Computed values

Within harmonic transition-state theory on optB88-vdW//rev-vdW-DF2, the loss of one O atom from adsorbed HCHO to the Ru(0001) surface, leaving CH2* and O*, at a CH2CHCHCH2 precoverage of 2.0 per nm² (1.02 nm² cell) (remark: the same calculation in rev-vdW-DF2 missed its lab check on clean surfaces' barriers; any barrier to entering the layer is left out) is found to have a log10 of the reaction probability per collision from the gas (300 °C, if the layer doesn't block it) of 0.0.

the elementary step Mo(CH2CHCHCH2)3* → Mo(CH2CHCHCH2)2(CH2CHCHCH)* + H* on O-covered Mo(110) with 11.4 preadsorbed O atoms per nm² (1.75 nm² cell) was studied in harmonic transition-state theory on optB88-vdW//rev-vdW-DF2 (remark: the same calculation in rev-vdW-DF2 missed its lab check on clean surfaces' barriers; the layer has a lower arrangement that the search missed; a lower path may have been missed; any barrier to entering the layer is left out; may be too fast, as any rise to the separated fragments isn't counted), where its log10 of the reaction probability per collision from the gas (300 °C, if the layer doesn't block it) equals 0.0.

MoO2Cl2* → MoOCl2* + O* on Si-terminated Mo3Si(110) with 8.9 Si/nm² preadsorbed (1.35 nm² cell) was studied in harmonic transition-state theory on RPBE//rev-vdW-DF2 (remark: may be too fast, as any rise to the separated fragments isn't counted), where its log10 of the reaction probability per collision from the gas (300 °C) equals -1.1.

Within harmonic transition-state theory on RPBE//rev-vdW-DF2, Si2H6* → 2 SiH3* on Si-terminated tetragonal MoSi2(112) with 16.9 F/nm² preadsorbed (1.24 nm² cell) (remark: the layer has a lower arrangement that the search missed; the surface itself rearranges; the layer rearranges into a higher form than its reference, and a lower one may exist; may include a further rebuilding of the surface; only an estimate, as no saddle converged) is found to have a log10 of the reaction probability per collision from the gas (300 °C, if the layer doesn't block it) of -39.9.

Within harmonic transition-state theory on optB88-vdW//rev-vdW-DF2, RhCl(CO)2* → Rh(CO)2* + Cl* on Rh(211) precovered with 5.6 Cl/nm² (1.07 nm² cell) (remark: the same calculation in rev-vdW-DF2 missed its lab check on clean surfaces' barriers; any barrier to entering the layer is left out; no saddle, and the path may rise further; may be too fast, as any rise to the separated fragments isn't counted) is found to have a log10 of the reaction probability per collision from the gas (300 °C, if the layer doesn't block it) of 0.0.

Within harmonic transition-state theory on RPBE//rev-vdW-DF2, TiF4* → TiF3* + F* on Si-terminated C54-TiSi2(111) with 5.9 I/nm² preadsorbed (1.36 nm² cell) (remark: the layer has a lower arrangement that the search missed; the surface itself rearranges; a lower path, on which other bonds change too, may exist; DFT didn't follow the whole path; may be too fast, as any rise to the separated fragments isn't counted) is found to have a log10 of the reaction probability per collision from the gas (300 °C, if the layer doesn't block it) of -34.3.

the reaction Rh(CH2CHCH2)(CO)2* → Rh(CH2CHCH2)(CO)* + CO* on Si-terminated MnP-type RhSi(011) (axes b < a < c) precovered with 20.2 Rh per nm² (1.58 nm² cell) was studied in harmonic transition-state theory on rev-vdW-DF2 (remark: this method missed its lab check on clean surfaces' barriers; the surface itself rearranges; may be too fast, as any rise to the separated fragments isn't counted), where its log10 of the reaction probability per collision from the gas (300 °C) equals 0.0.

the loss of one H atom from adsorbed CH3CHCH2 to the Ir(211) surface, leaving CH2CHCH2* and H*, at a CO precoverage of 7.3 per nm² (1.09 nm² cell) was studied in harmonic transition-state theory on RPBE//rev-vdW-DF2 (remark: the layer has a lower arrangement that the search missed; the barrier may be too high, as the path starts above the reactants' lowest state; the layer rearranges into a higher form than its reference, and a lower one may exist; any barrier to entering the layer is left out), where its log10 of the reaction probability per collision from the gas (300 °C, if the layer doesn't block it) equals -9.7.

Within harmonic transition-state theory on r²SCAN+rVV10//rev-vdW-DF2, the reaction Ru(acac)3* → Ru(acac)2* + acac* on Al-terminated RuAl(100) precovered with 11.2 H per nm² (1.61 nm² cell, acac: acetylacetonate) (remark: the same calculation in rev-vdW-DF2 missed its lab check on clean surfaces' barriers; any barrier to entering the layer is left out; may be too fast, as any rise to the separated fragments isn't counted) is found to have a log10 of the reaction probability per collision from the gas (300 °C, if the layer doesn't block it) of 0.0.

the surface reaction ScBr3(ads) → ScBr2(ads) + Br(ads) on Al/Sc-terminated Al3Sc(111) initially covered with CH3CH(CH2)CH3 at 3.4 per nm² (1.16 nm² cell) was studied in harmonic transition-state theory on RPBE//rev-vdW-DF2 (remark: the barrier may be too high, as the path starts above the reactants' lowest state; the saddle has no imaginary mode on a rigid slab; the layer rearranges into a higher form than its reference, and a lower one may exist; any barrier to entering the layer is left out; may be too fast, as any rise to the separated fragments isn't counted), where its log10 of the reaction probability per collision from the gas (300 °C, if the layer doesn't block it) equals -20.6.

Within harmonic transition-state theory on RPBE//rev-vdW-DF2, the reaction Al(C2H5)3* → Al(C2H5)2* + C2H5* on Al-terminated γ-TiAl(110) precovered with 6.6 I per nm² (1.37 nm² cell) (remark: the surface itself rearranges; may include a further rebuilding of the surface; only an estimate, as no saddle converged; may be too fast, as any rise to the separated fragments isn't counted) is found to have a log10 of the reaction probability per collision from the gas (300 °C, if the layer doesn't block it) of -29.6.

Within harmonic transition-state theory on r²SCAN+rVV10//rev-vdW-DF2, cleavage of SiH3Cl* into SiH2Cl* + H* on a NiSi2(111) slab terminated by Si and pre-covered by 5.2 CH2CHCH2 per nm² (1.15 nm² cell) (remark: the same calculation in rev-vdW-DF2 missed its lab check on clean surfaces' barriers; the layer has a lower arrangement that the search missed; the surface itself rearranges; the layer rearranges into a higher form than its reference, and a lower one may exist; the search may have missed a lower arrangement of the layer) is found to have a log10 of the reaction probability per collision from the gas (300 °C, if the layer doesn't block it) of -11.6.

Within harmonic transition-state theory on RPBE//rev-vdW-DF2, the surface step Co(CO)3(NO)(ads) → Co(CO)3(ads) + NO(ads) on Co/Si-terminated CoSi(100) with a preadsorbed CO coverage of 3.4 nm⁻² (1.17 nm² cell) (remark: the barrier may be too high, as the path starts above the reactants' lowest state; may be too fast, as any rise to the separated fragments isn't counted) is found to have a log10 of the reaction probability per collision from the gas (300 °C, if the layer doesn't block it) of -9.2.

the dissociation step *Ti(CH3)Cl3 → *TiCl3 + *CH3 on the (0001) facet of Ti5Si3 terminated by both Si and Ti was studied in harmonic transition-state theory on rev-vdW-DF2 (remark: this method missed its lab check on barriers; a stray imaginary mode, so a lower structure may lie near; the program warned about an electronic state; it probably has a faster way to split), where its log10 of the reaction probability per collision from the gas (300 °C) equals 0.0.

the reaction Ni(iPr-dad)2* → Ni(CH3CH(CH3)NCHCHNC(CH3)CH3)(iPr-dad)* + H* on Al/Ni-terminated NiAl(110) precovered with 1.8 CH3CH(CH2)CH3 per nm² (1.64 nm² cell, iPr-dad: 1,4-diisopropyl-1,4-diazabutadiene) was studied in harmonic transition-state theory on rev-vdW-DF2 (remark: this method missed its lab check on clean surfaces' barriers; any barrier to entering the layer is left out; may be too fast, as any rise to the separated fragments isn't counted), where its log10 of the reaction probability per collision from the gas (300 °C, if the layer doesn't block it) equals -3.0.